Calculated properties

monoclinic zirconium dioxide (P21/c), N_O–Si_Zr complex
functional: PBE0
remark: N_O–Si_Zr(+4) has rearranged away from the named sites
pairing energy (energy released on pairing) for N_O•••• + Si_Zr× ⇌ (N_O-Si_Zr)••••: 2.23 eV

quartz-type germania, F_O–H_i complex
functional: r2SCAN
pairing energy (energy released on pairing) for F_O• + H_i• ⇌ (F_O-H_i)••: -0.40 eV
pairing energy (energy released on pairing) for F_O′ + H_i• ⇌ (F_O-H_i)×: 1.17 eV

diamond cubic silicon (Fd-3m), B_Si–v_Si complex
functional: HSE06
pairing energy (energy released on pairing) for B_Si′ + v_Si•• ⇌ (B_Si-v_Si)•: 0.86 eV
pairing energy (energy released on pairing) for B_Si′ + v_Si• ⇌ (B_Si-v_Si)×: 0.71 eV
pairing energy (energy released on pairing) for B_Si′ + v_Si× ⇌ (B_Si-v_Si)′: 0.11 eV

sphalerite zinc telluride, N_Te–H_i complex
functional: HSE06
remark: the host may rearrange around N_Te–H_i(-2)
pairing energy (energy released on pairing) for Fermi energy at the conduction band edge: 0.54 eV

wurtzite aluminum nitride (P63mc), Ga_Al–Mg_Al complex
functional: HSE06
pairing energy (energy released on pairing) for Fermi energy at the valence band edge: 0.02 eV
pairing energy (energy released on pairing) for Fermi energy at mid-gap: -0.02 eV
pairing energy (energy released on pairing) for Fermi energy at the conduction band edge: -0.02 eV
pairing energy (energy released on pairing) for neutral defects: 0.02 eV

hafnia (Pca21), Mg_Hf–Si_Hf complex
functional: r2SCAN
remark: the host may rearrange around Mg_Hf–Si_Hf(0); the host may rearrange around Mg_Hf(0)
pairing energy (energy released on pairing) for Mg_Hf× + Si_Hf× ⇌ (Mg_Hf-Si_Hf)×: 1.61 eV

beta-gallium(III) oxide, Zn_Ga–Zn_Ga complex
functional: PBE0
pairing energy (energy released on pairing) for Zn_Ga× + Zn_Ga× ⇌ (Zn_Ga-Zn_Ga)×: 0.70 eV
pairing energy (energy released on pairing) for Zn_Ga′ + Zn_Ga× ⇌ (Zn_Ga-Zn_Ga)′: 0.35 eV
pairing energy (energy released on pairing) for Zn_Ga′ + Zn_Ga′ ⇌ (Zn_Ga-Zn_Ga)′′: -0.38 eV

ordered Hf0.5Zr0.5O2 (Pc), Sc_Hf–Sr_Hf complex, an ordered alloy
functional: r2SCAN
remark: the host may rearrange around Sc_Hf–Sr_Hf(+1); the host may rearrange around Sr_Hf(+1)
pairing energy (energy released on pairing) for Sc_Hf× + Sr_Hf• ⇌ (Sc_Hf-Sr_Hf)•: 0.67 eV

4H-silicon carbide (P63mc), B atom occupying a C lattice site complexed with a vanadium atom occupying a Si lattice site
functional: HSE06
pairing energy (energy released on pairing) for B_C′ + V_Si• ⇌ (B_C-V_Si)×: 0.99 eV
pairing energy (energy released on pairing) for B_C′ + V_Si× ⇌ (B_C-V_Si)′: 0.01 eV
pairing energy (energy released on pairing) for B_C′ + V_Si′ ⇌ (B_C-V_Si)′′: -0.91 eV

alpha-quartz silicon dioxide (P3221), S_O–F_i complex
functional: PBE0
remark: S_O–F_i(+3) can rearrange into a lower defect; S_O–F_i(+3) may not be converged; the host may rearrange around S_O–F_i(+3); S_O(+2) may not be converged; the host may rearrange around S_O(+2); F_i(+1) can rearrange into a lower defect; F_i can rearrange into a lower defect
pairing energy (energy released on pairing) for S_O•• + F_i• ⇌ (S_O-F_i)•••: 2.18 eV

cubic indium(III) oxide, F_i–F_i complex
functional: r2SCAN
remark: F_i–F_i can rearrange into a lower defect; F_i can rearrange into a lower defect
pairing energy (energy released on pairing) for F_i′ + F_i× ⇌ (F_i-F_i)′: 0.18 eV
pairing energy (energy released on pairing) for F_i′ + F_i′ ⇌ (F_i-F_i)′′: -0.21 eV

IGZO (P2/m), v_Ga–v_O complex, an ordered alloy
functional: HSE06
remark: the host may rearrange around v_Ga(0); v_Ga can rearrange into a lower defect
pairing energy (energy released on pairing) for Fermi energy at mid-gap: 2.64 eV
pairing energy (energy released on pairing) for neutral defects: 4.33 eV

CaF2 (Fm-3m), Na on Ca's site next to interstitial H
functional: r2SCAN
pairing energy (energy released on pairing) for Na_Ca′ + H_i• ⇌ (Na_Ca-H_i)×: 1.08 eV
pairing energy (energy released on pairing) for Na_Ca′ + H_i′ ⇌ (Na_Ca-H_i)′′: -0.37 eV

alpha-aluminum oxide, C_Al–H_i complex
functional: HSE06
remark: C_Al–H_i(+2) may not be converged
pairing energy (energy released on pairing) for C_Al• + H_i• ⇌ (C_Al-H_i)••: 1.18 eV

zinc-blende Si0.5Ge0.5, P_Ge–v_Ge complex, an ordered alloy
functional: HSE06
remark: P_Ge–v_Ge(0) can rearrange into a lower defect; P_Ge–v_Ge can rearrange into a lower defect; v_Ge(-1) can rearrange into a lower defect
pairing energy (energy released on pairing) for P_Ge• + v_Ge′ ⇌ (P_Ge-v_Ge)×: 0.53 eV

rutile SnO2 (P42/mnm), Al on Sn's site next to N on O's site
functional: PBE0
pairing energy (energy released on pairing) for Al_Sn′ + N_O× ⇌ (Al_Sn-N_O)′: 0.07 eV

wurtzite gallium(III) nitride, Be_Ga–F_i complex
functional: r2SCAN
remark: Be_Ga–F_i(+1) can rearrange into a lower defect; Be_Ga–F_i can rearrange into a lower defect; F_i can rearrange into a lower defect
pairing energy (energy released on pairing) for Be_Ga× + F_i• ⇌ (Be_Ga-F_i)•: 1.53 eV

hafnium orthosilicate (I41/amd), Si_Hf–v_Hf complex
functional: HSE06
remark: the host may rearrange around Si_Hf–v_Hf(+1); the host may rearrange around v_Hf(+1)
pairing energy (energy released on pairing) for Si_Hf× + v_Hf• ⇌ (Si_Hf-v_Hf)•: 1.93 eV

wurtzite ZnO (P63mc), Cu on Zn's site next to N on O's site
functional: HSE06
pairing energy (energy released on pairing) for Cu_Zn× + N_O•• ⇌ (Cu_Zn-N_O)••: 1.26 eV
pairing energy (energy released on pairing) for Cu_Zn× + N_O× ⇌ (Cu_Zn-N_O)×: 0.43 eV
pairing energy (energy released on pairing) for Cu_Zn× + N_O′ ⇌ (Cu_Zn-N_O)′: 0.31 eV

beta-Si3N4 (P63/m), vacancy of N next to interstitial H
functional: PBE0
remark: the host may rearrange around v_N–H_i(0)
pairing energy (energy released on pairing) for v_N′ + H_i• ⇌ (v_N-H_i)×: 2.76 eV

boron nitride (F-43m), S_N–H_i complex
functional: HSE06
remark: S_N–H_i(+2) is lower with its parts further apart
pairing energy (energy released on pairing) for Fermi energy at the valence band edge: -1.22 eV

hexagonal La2O3 (P-3m1), Y on La's site next to a vacancy of La
functional: r2SCAN
pairing energy (energy released on pairing) for Y_La× + v_La′′′ ⇌ (Y_La-v_La)′′′: 0.04 eV

cubic scandia, F_O–v_Sc complex
functional: r2SCAN
pairing energy (energy released on pairing) for F_O• + v_Sc′′′ ⇌ (F_O-v_Sc)′′: 1.33 eV

2H-WSe2 (P63/mmc), O on Se's site next to P on Se's site
functional: HSE06
pairing energy (energy released on pairing) for Fermi energy at the valence band edge: 0.02 eV
pairing energy (energy released on pairing) for Fermi energy at mid-gap: 0.05 eV
pairing energy (energy released on pairing) for Fermi energy at the conduction band edge: 0.05 eV
pairing energy (energy released on pairing) for neutral defects: 0.02 eV

germanium-I, Ga_Ge–H_i complex
functional: r2SCAN
pairing energy (energy released on pairing) for Ga_Ge′ + H_i• ⇌ (Ga_Ge-H_i)×: 0.66 eV

zinc-blende gallium(III) arsenide, Se_As–Se_As complex
functional: HSE06
pairing energy (energy released on pairing) for Fermi energy at the valence band edge: -0.28 eV
pairing energy (energy released on pairing) for Fermi energy at mid-gap: -0.28 eV
pairing energy (energy released on pairing) for Fermi energy at the conduction band edge: -0.28 eV
pairing energy (energy released on pairing) for neutral defects: -0.28 eV